Simulation summary

| compound | space group | case | theory | surface energy [J/m²] |
|---|---|---|---|---|
| (1 0 3) As2CsZn2 surface | I4/mmm, #139 | - | r2SCAN+rVV10 | 0.52 |
| (1 0 -1) AlBe3C3Sc surface | P21/m, #11 | same facet, different termination | r²SCAN | 1.57 |